Al3NiPt2 [R3m, no. 160] (+1% (11-20) biaxial strain) was studied in SevenNet-l3i5 (machine-learned potential), where its E_strain equals 0.141 meV per atom and its mean in-plane stress σ_∥ (positive = tensile) equals 0.135 GPa. Within MACE-MPA-0 (machine-learned potential), CGaHfNb [P63mc, no. 186] is found to have a Hill-averaged shear modulus G_H of 85.53 GPa, a Hill Young's modulus E_H of 215.4 GPa, a second-order elastic constant C11 of 269.3 GPa, a second-order elastic constant C12 of 105.3 GPa, a second-order elastic constant C13 of 100.8 GPa and a second-order elastic constant C33 of 202.8 GPa. BPbTi3 [Pm-3m, no. 221] was studied in PET-OMat-S (machine-learned potential), where its Hill-averaged shear modulus G_H equals 66.98 GPa, its Hill Young's modulus E_H equals 170.6 GPa, its second-order elastic constant C11 equals 238.8 GPa, its second-order elastic constant C12 equals 69.01 GPa, its second-order elastic constant C44 equals 57.14 GPa and its isotropic Poisson ratio (VRH) equals 0.274. ordered Zr0.5Ti0.5B2 [Immm, no. 71] was studied in MS-B86bl, where its mean density of states in a window of roughly ±0.2 eV centred on E_F equals 0.115 states/eV per atom. Within BEEF-vdW, AgW5 [Cmmm, no. 65] is found to have an average volume per atom of 17 Å³/atom. Cl4InK2Rb [P2/m, no. 10] (+1.5% (001) biaxial strain, out-of-plane dimension fixed) was studied in DFT-PBEsol, where its lowest Γ-point phonon frequency excluding acoustic modes (imaginary reported as negative) equals 25.75 cm-1, its one-third of the trace of the high-frequency dielectric tensor equals 2.873 and its orientationally averaged refractive index in the long-wavelength limit equals 1.695. NiSbSe [Pmn21] was studied in DFT-PBEsol, where its speed of sound (longitudinal, polycrystalline) equals 4.643 km/s, its shear sound speed (polycrystalline) equals 2.413 km/s and its Debye temperature (elastic) equals 301.4 K. Within DFT-PBEsol, stannite Cu2HgS4Sn (-1.5% (001) biaxial strain) is found to have a lowest Γ-point phonon frequency excluding acoustic modes (imaginary reported as negative) of 45.13 cm-1.